Computed values

* monoclinic HfO2, Sn(Hf)–Sn(Hf), charge 0, atom: O with 2 Sn at 2.04 to 2.11 Å and 1 Hf at 2.07 Å, 2.0 Å from the defect: PBEsol ΔSCF on r2SCAN geometries (remark: such values missed their lab check) core-level O 1s binding-energy shift (relative to the same site in the perfect crystal) 0.04 eV, core-level O 1s binding-energy shift (relative to the mean over O's sites in the perfect crystal) -0.19 eV
* Ru(CH3C(O)CC(CH3)O)(acac) adsorbed on Al-terminated RuAl(100), acac: acetylacetonate: rev-vdW-DF2 shortest bond from adsorbate Ru to surface Al 2.36 Å, shortest bond from adsorbate Ru to surface Ru 3.08 Å, shortest bond from adsorbate O to surface Al 1.78 Å, shortest bond from adsorbate C to surface Al 2.02 Å, longest C-C bond length within the adsorbate 1.52 Å, longest C-O bond length within the adsorbate 1.39 Å
* gaseous bis(cyclopentadienyl)magnesium (MgCp2), C atom (bonded to H, 2 C and Mg; one of 10 alike), isolated molecule: r2SCAN ΔSCF on r2SCAN+rVV10 geometries (remark: its lab check passed, but lacked some of these elements) core-level C 1s binding energy (from the vacuum level, calibrated to one measured line) 289.97 eV, core-level C 1s binding-energy shift (relative to C bonded to 4 H in gaseous CH4) -0.87 eV, initial-state part of the C 1s shift (relative to C bonded to 4 H in gaseous CH4) 0.53 eV, final-state (screening) part of the C 1s shift (relative to C bonded to 4 H in gaseous CH4) -1.40 eV
* fragmentation pathway [ZrI3]⁺ → ZrI2 + [I]⁺ (gas phase): ωB97M-V//ωB97X-D3(BJ) (remark: not checked against measurements; includes a large, rough spin-orbit shift) dissociation energy at 0 K 6.37 eV
* hydroxylated α-cristobalite SiO2(101) (single silanols, 4.9 OH/nm²), C atom (in C6H17HfN2; bonded to 3 H and N; 3.2 Å above the adsorbate-free surface's top heavy atom) of the adsorbed product of the step O-Hf(NEtMe)3* + H2 → O-HfH(NEtMe)2* + HNEtMe (earlier: Hf(NEtMe)4 binds at O-H and loses NEtMe as HNEtMe), θ = 0.61 nm⁻²: r2SCAN ΔSCF on r2SCAN+rVV10 geometries (remark: not checked against measurements; the product may have lower forms) core-level C 1s binding-energy shift (relative to C bonded to 3 H and N in gaseous Hf(NEtMe)4) 0.45 eV, initial-state part of the C 1s shift (relative to C bonded to 3 H and N in gaseous Hf(NEtMe)4) 0.83 eV, final-state (screening) part of the C 1s shift (relative to C bonded to 3 H and N in gaseous Hf(NEtMe)4) -0.38 eV
* WSi2 (I4/mmm), B bound to the Si vacancy, relative to the vacancy-free host, B adjacent to 5 Si and 5 W, B2H6 as B source and H2 as by-product, pure Si as reservoir for the removed Si: PBEsol on rescaled r2SCAN geometries (remark: not checked against measurements; vacancy energies converge slowly with the cell's size in this crystal) solution energy (without zero-point energy) 1.60 eV, solution energy (with zero-point energy from r2SCAN) 1.22 eV
* chlorine replacing one silicon atom in the topmost atomic plane of the cobalt/silicon-terminated (100) surface of CoSi, structural relaxation displaces chlorine from the site: BEEF-vdW on rescaled rev-vdW-DF2 geometries (remark: the same calculation in rev-vdW-DF2 missed its lab check on pure metals; the clean slab may be magnetic) substitution energy (Cl taken from gaseous HCl minus ½ H2, Si returned to solid Si) 0.51 eV
* clean (110)-oriented NiAl surface, N atom (bonded to H, N and C) of intact adsorbed benzotriazole, θ = 1.08 nm⁻²: r2SCAN ΔSCF on r2SCAN+rVV10 geometries (remark: its lab check passed, but had no case like this) core-level N 1s binding energy (from the Fermi level, calibrated to one measured line) 401.07 eV
* uncovered Ta(110) surface, reaction RuCp2 → Ru(C5H5)* + C5H5* (dissociative adsorption), 1.23 nm² simulation cell: RPBE//r2SCAN+rVV10 (remark: r2SCAN+rVV10 missed its lab check on barriers; a higher saddle may lie on the way; the saddle covers only a later part of the step) activation barrier (from an intermediate) 0.22 eV, transition-state energy (relative to the separated reactants) -0.75 eV, reverse barrier 1.74 eV
* 3C-SiC (F-43m), Hf(Si), electrically neutral: PBEsol (partly with r2SCAN force constants) + T-matrix and Boltzmann transport (remark: the same calculation in r2SCAN missed its lab check; from a small supercell, whose images affect the defect strongly) lattice thermal conductivity at 300 K (1e17 defects/cm³) 477 W/(m K), lattice thermal conductivity at 300 K (1e18 defects/cm³) 444 W/(m K), lattice thermal conductivity at 300 K (1e19 defects/cm³) 340 W/(m K), lattice thermal conductivity at 300 K (1e20 defects/cm³) 157 W/(m K)
* amorphous oxide with a metal composition of In:Ga:Zn = 4:1:1, O atom (bonded to 2 In and 1 Ga; 2.39 Å from the defect) at an O vacancy holding two H (charge 0; as two H on metals; the missing O was bonded to 3 In and 1 Ga; nearest metals In at 2.2 Å, In at 2.2 Å, In at 2.2 Å, Ga at 2.3 Å and In at 3.1 Å): LAK on r2SCAN geometries (remark: such values missed their lab check; a learned potential made the glass) quadrupole coupling C_Q of ¹⁷O 3.90 MHz
* the gas-phase dissociative electron attachment e⁻ + SnF2(NH2)2 → SnF(NH2)2⁻ + F: r2SCAN-D4//ωB97X-D3(BJ) (remark: not checked against measurements) thermochemical threshold energy at 0 K 2.33 eV
* O vacancy near the amorphous Al2O3/β-Ga2O3(-201) interface, 1.1 Å into the β-Ga2O3 from interface 1, total charge +2, reaction: H in the O vacancy + H on a nearby anion → the vacancy + H2: r2SCAN + harmonic transition-state theory (remark: one path at one site in one model; the reactants have a lower arrangement; only H's modes are counted, with one too many at the saddle; no tunnelling; not checked against measurements) kinetic isotope effect on the forward rate, hydrogen over deuterium (at 125 °C) 2.0, kinetic isotope effect on the forward rate, hydrogen over deuterium (at 400 °C) 1.4
* Y-substituted wurtzite Al0.67Sc0.33N (8.33% cation-site substitution), fully relaxed Al28Sc16Y4N48 supercell, one special quasi-random structure: r²SCAN (remark: the same calculation in r2SCAN+rVV10 missed its lab check) optical permittivity perpendicular to c 5.19, optical permittivity along c 5.38
* layer of adsorbed CH3C on the Si-terminated PtSi(011) slab (axes labelled so that b < a < c), periodic surface cell of 1.58 square nanometres: RPBE//rev-vdW-DF2 (remark: not checked against measurements; the surface itself rearranges; at best metastable in rev-vdW-DF2) mean formation energy per adsorbate (5.1 per nm², against CH4(g) and H2(g)) 3.07 eV, mean formation energy per adsorbate (8.2 per nm², against CH4(g) and H2(g)) 3.36 eV
* gas-phase reaction Sn(OH)2 → Sn(OH) + OH: PBE0-D3(BJ) (remark: not checked against measurements) bond dissociation enthalpy at 298 K 389.8 kJ/mol, reaction entropy at 298 K and 1 bar 146 J/(mol K)